Calculated properties

1. MgO, boron substitutional on magnesium next to a nitrogen substitutional on oxygen, charge 0, atom: Mg with 5 O at 2.02 to 2.17 Å, 1 N at 2.12 Å and 1 B at 2.35 Å, 2.1 Å from the defect: HSE06 ΔSCF on r2SCAN geometries (remark: such values missed their lab check, which had only other elements; the frozen core may make Mg's shifts 10 to 20% too large) core-level Mg 2p binding-energy shift (relative to the perfect crystal) -0.08 eV
2. HfZrO4 (Pc), magnesium substitutional on hafnium next to a titanium substitutional on hafnium, polar orthorhombic phase, Hf and Zr in alternate (001) planes, charge -2, atom: Mg with 7 O at 2.05 to 2.52 Å, part of the defect: HSE06 ΔSCF on r2SCAN geometries (remark: such values missed their lab check, which had only other elements; the frozen core may make Mg's shifts 10 to 20% too large) core-level Mg 2p binding-energy shift (relative to Mg on Hf's site at charge -2) 0.11 eV